{"formula": "ordered Ga0.75Al0.25As", "sg": "P3m1", "xc": "r2SCAN meta-GGA", "a [angstrom]": 3.998, "c [angstrom]": 26.35}